DFT results

When H/Rh(100) (single adatom) is calculated with transition-state theory on RPBE with r²SCAN+rVV10's prefactor (remark: the same calculation in r2SCAN+rVV10 missed its lab check on barriers; only a scale, as the barrier is under 3 kT), the Γ_hop per path in the easiest direction at 25 °C is 5.7e+12 s⁻¹, the Γ_hop per path in the easiest direction at 100 °C is 6.5e+12 s⁻¹, the Γ_hop per path in the easiest direction at 250 °C is 7.8e+12 s⁻¹ and the Γ_hop per path in the easiest direction at 400 °C is 9e+12 s⁻¹.
When a single Ga atom adsorbed on monolayer 1T-SnS2 is calculated with transition-state theory on rev-vdW-DF2 with r²SCAN+rVV10's prefactor (remark: the same calculation in r2SCAN+rVV10 missed its lab check on barriers), the Γ_hop per path in the easiest direction at 25 °C is 8.1e+09 s⁻¹, the Γ_hop per path in the easiest direction at 100 °C is 2.3e+10 s⁻¹ and the Γ_hop per path in the easiest direction at 250 °C is 7.9e+10 s⁻¹.